Calculated properties

## the aqueous equilibrium [CeF(H2O)7]³⁺ + F⁻ ⇌ [CeF2(H2O)6]²⁺ + H2O
PBE0-D3(BJ)/SMD//B3LYP-D4 with 12 explicit outer waters results
remark: the same calculation in ωB97M-V/SMD missed its lab check; the method's mean absolute error on like measurements is 2.2 log units
log10 of the binding constant at 25 °C: 6.6

## pair of (001) TiN electrodes separated by amorphous HfO2 and amorphous SiO2 (stack enriched in O by 1.7 atoms/nm²), Hf atom (bonded to 6 O at 2.02 to 2.45 Å and 1 Hf at 3.45 Å; 2.1 Å from the defect's centre; 3.6 Å into the amorphous HfO2 from the electrode's outer plane) at an O vacancy (4.5 Å into the amorphous HfO2 from the electrode's outer plane) in a stack
PBEsol ΔSCF on r2SCAN geometries results
remark: atoms' shifts narrowly missed their lab check; one small model of the interface; a lower structure may be missing; the oxide's binding energies are probably too high
difference of the Hf 4f binding energy from that of gaseous HfF4 (the solid's counted from the Fermi level, and the gas's from the vacuum level): -8.56 eV

## otherwise hydrogen-terminated 4H-SiC(000-1) surface with steps one bilayer high, reaction SiHCl3(g) → SiHCl2* + Cl* (dissociative adsorption; SiHCl2 goes to the C atom and Cl to the Si atom) at an atom of a step's edge and a top atom bonded to it (bare Si and bare C), 2.62 nm² cell
transition-state theory on rev-vdW-DF2//r2SCAN+rVV10 results
remark: r2SCAN+rVV10 missed its lab check on barriers
log10 of the rate of crossing the barrier in s⁻¹ (from the gas at 1 Torr, per free site, 1100 °C): 2.6
log10 of the rate of crossing the barrier in s⁻¹ (from the gas at 1 Torr, per free site, 1350 °C): 2.5
log10 of the rate of crossing the barrier in s⁻¹ (from the gas at 1 Torr, per free site, 1600 °C): 2.4

## CH3CHOH on F/Ir(111) at an F precoverage of 11.6 atoms/nm², 1.03 nm² cell
rev-vdW-DF2 results
shortest bond from adsorbate C to surface Ir: 2.13 Å
shortest bond from adsorbate O to surface Ir: 2.14 Å
longest C-H bond length within the adsorbate: 1.14 Å
C-C bond length within the adsorbate: 1.50 Å
C-O bond length within the adsorbate: 1.47 Å
O-H bond length within the adsorbate: 1.01 Å